Calculated properties

r2SCAN+rVV10 gives As replacing Se (next to 2 Pb and 3 Sn) in SnPbSSe [Cm] (on 1 of 6 sublattice sites) a substitutional energy of 1.64 eV. PET-OMat-S (machine-learned potential) predicts that TaSb [P2_13] has a longitudinal sound speed in the polycrystalline material of 4.069 km s⁻¹, a S-wave velocity of the polycrystalline material of 2.020 km s⁻¹ and an elastic-constant Debye temperature TD of 247.8 K.